Computed values

Formula  Symmetry  Functional  Result
ordered Mg₀.₆Cd₀.₄Te  R3m, No. 160  DD-r2SCANH with spin-orbit coupling  calculated VBM–CBM gap 2.48 eV
Cl9 Cs1 Mn4  I4₁/a, No. 88  r2SCAN+U+rVV10  maximum atomic magnetic moment μ_max 4.44 μB; magnetisation μ0M 0.00 T; energetic preference for ferromagnetism over the lowest-lying alternative ordering -7 meV per magnetic atom